formula  system  functional  remark  result
Zn(C2H5)2 adsorbed on C2H5-precovered Mo(110) with 3.6 C2H5 per nm²  A = 1.12 nm²  rev-vdW-DF2  the layer rearranges into a higher form than its reference, and a lower one may exist; an adsorbed state may be short-lived  q_Bader(ads) -0.51 e; Δφ on adsorption 0.25 eV; largest harmonic frequency of the adsorbed species 2999 cm⁻¹
CNC(CH2)NC adsorbed on CN-precovered Ru(0001) with 3.9 CN per nm²  A = 1.02 nm²  rev-vdW-DF2  the layer rearranges into a higher form than its reference, and a lower one may exist  q_Bader(ads) -1.13 e; Δφ on adsorption 0.03 eV; largest harmonic frequency of the adsorbed species 3113 cm⁻¹
N2O on Ir(111) precovered with 0.25 ML O in fcc sites, (2×2) cell  non-dissociative adsorption, θ = 0.98 nm⁻²  r2SCAN+rVV10  at best metastable, as a reacted form is lower in r2SCAN+rVV10  total Bader charge summed over the adsorbate atoms, net of nuclear charge -0.06 e; ΔΦ -0.32 eV
NMe3 adsorbed on α-quartz SiO2(0001) with 9.7 geminal silanols per nm²  coverage 0.70 per nm², intact  r2SCAN+rVV10  -  total Bader charge summed over the adsorbate atoms, net of nuclear charge 0.14 e; VL shift upon adsorption -0.81 eV
TiI4 on an otherwise clean Rh(111) surface  non-dissociative adsorption, θ = 1.01 nm⁻²  r2SCAN+rVV10  partly dissociated, with a bond stretched by over 18%; at best metastable, as a reacted form is lower in r2SCAN+rVV10  total Bader charge summed over the adsorbate atoms, net of nuclear charge 0.37 e; ΔΦ -1.01 eV